Q: What does r2SCAN+rVV10//rev-vdW-DF2 give for the reaction RuCp2* + O* → Ru(Cp)* + cyclo[CH(O)CHCHCHCH]* on Ru(10-11) (remark: the same calculation in rev-vdW-DF2 missed its lab check; the path may rise further; only an estimate, as no saddle converged)?
A: The transition-state energy relative to the separately adsorbed reactants is 1.24 eV.

Task: estimate the optB88-vdW//rev-vdW-DF2 result for the reaction Ir(EtCp)(cod)* + O* → Ir(cyclo[C(CHCH3)CHCHCHCH])(cod)* + OH* on Ir(111) (cod: 1,5-cyclooctadiene) (remark: the same calculation in rev-vdW-DF2 missed its lab check).
Answer: transition-state energy relative to the separately adsorbed reactants 1.30 eV